formula  space group  system  method  net spin within the atom's Voronoi cell [electrons]
diamond cubic Si  No. 227  Oᵢ-In_Si associate, charge 0, spin 1/2, about Cs symmetry, nucleus: Si with 4 Si at 2.35 to 2.36 Å, 5.82 Å from the atom with the most spin  DD-PBE0 on HSE06 geometries  0.045
4H-SiC  -  v_Si-Cl_C associate, 4H polytype, charge +1, spin 1, on the hexagonal site of Si and the quasi-cubic site of C, about Cs symmetry, nucleus: Si with 4 C at 1.83 to 1.91 Å, 1.83 Å from the atom with the most spin, mean of 4 alike  PBEsol on HSE06 geometries  0.014